Simulation summary

We ran r²SCAN+rVV10 on 1T-platinum diselenide [#164] (+5.4% shear strain between [1-100] and [11-20]) and found that its electronic DOS in a window of about ±0.2 eV centered on the Fermi energy is 0.146 states/eV per atom, its total energy per atom referenced to zero strain is 11.74 meV/atom and its shear stress component is 3.249 GPa. We ran PBEsol on Ta3MnFe2 [P4/mmm] (remark: doubtful) and found that its electronic DOS in a window of about ±0.2 eV centered on the Fermi energy is 0.637 states/eV per atom and its largest single-site spin moment (m_max) is 1.060 μB.